First-principles data

Within DFT-r2SCAN, Ta₄MoS₈ (space group #194) is found to have a Bader partial charge averaged over Ta sites of 1.66 e, a Bader partial charge averaged over Mo sites of 1.38 e and a Bader partial charge averaged over S sites of -1.00 e. In₅Ga₄Sn₂ (space group #12) was studied in DFT-r2SCAN, where its volume per atom equals 24.8 Å³/atom. Within r2SCAN+rVV10 shifted to the HSE06 gap, SrHI (space group P4/nmm) is found to have a refractive index extrapolated to infinite wavelength of 2.02, a high-frequency dielectric constant of 4.08, a n at 589 nm of 2.08, an optical anisotropy Δn in the long-wavelength limit of 0.002, a Δn at 589 nm of 0.012 and a Vd of 23. Within DFT-r2SCAN, PtCu₇Zn₄ (space group #2) is found to have a Pt 5d orbital occupancy per atom of 9.3, a band center ε_5d − EF of occupied Pt states of -3.52 eV, a Cu 3d orbital occupancy per atom of 9.8, a band center ε_3d − EF of occupied Cu states of -3.15 eV, a Zn 3d orbital occupancy per atom of 10 and a band center ε_3d − EF of occupied Zn states of -7.80 eV. Within r2SCAN+U+rVV10, FeTe₃O₇Cl (space group #14) is found to have a Cl 3p orbital occupancy per atom of 5.6, a band center ε_3p − E_VBM of occupied Cl states of -1.13 eV, an O 2p orbital occupancy per atom of 5.0 and a band center ε_2p − E_VBM of occupied O states of -2.94 eV. Within DFT-HSE06, CuPtAsO₆ (space group #163) is found to have a calculated spin-resolved band gap (one channel) of 4.21 eV. Within r2SCAN+rVV10, Cs₃Cd₂SnCl₉ (space group #164) is found to have a volume per atom of 30.1 Å³/atom. GdMoO₄ (space group #141) was studied in r2SCAN+U, where its θCW equals -13 K. YCoZn (space group #12) was studied in DFT-r2SCAN, where its second-order elastic constant C46 equals 11.7 GPa. Within DFT-r2SCAN, Fe₂Co₃Zn (space group #65) is found to have a density of states at the Fermi level of 0.42 per eV per atom. Within r2SCAN shifted to the HSE06 gap, Rb₂PtO₂ (space group #139) is found to have a refractive index extrapolated to infinite wavelength of 1.89, a high-frequency dielectric constant of 3.56, a n at 589 nm of 1.96, an optical anisotropy Δn in the long-wavelength limit of 0.391, a Δn at 589 nm of 0.477 and a Vd of 15. Within DFT-HSE06, Na₂BaBr₄ (space group #63) is found to have a calculated minimum vertical gap between the valence and conduction bands of 5.46 eV, a calculated band gap with SOC of 5.12 eV and a calculated minimum vertical band gap in the presence of SOC of 5.35 eV.